Simulation summary

hexagonal NaAlSi (space group P-6m2, no. 187) by TASK → density of states within about 0.2 eV of the Fermi energy 0.105 states/eV per atom
rhombohedral FeCr2SnO6 (space group R3, no. 146) by AM05 → density of states within about 0.2 eV of the Fermi energy 0.544 states/eV per atom, spin polarisation in the vicinity of the Fermi level 99.99 %, largest local magnetic moment (spin contribution) 3.549 μB
cubic Nb3Sn (niobium-tin) (space group Pm-3n, no. 223), using the Mo3Sn cell parameters by DFT-HSE06 → density of states within about 0.2 eV of the Fermi energy 1.137 states/eV per atom
hexagonal IrRhZn4Si2 (space group P-6m2, no. 187) by mBEEF → density of states within about 0.2 eV of the Fermi energy 0.175 states/eV per atom